DFT results

gaseous TaCl4(NiPr2)⁻, doublet, anion of: tetrachloro(diisopropylamido)tantalum | ωB97X-D3(BJ) | shortest Ta-Cl distance (center to ligand) 2.356 Å | longest Ta-Cl distance (center to ligand) 2.445 Å | Ta-N distance 1.934 Å | smallest Cl-Ta-Cl angle 87 degrees | largest Cl-Ta-Cl angle 172 degrees | smallest Cl-Ta-N angle 94 degrees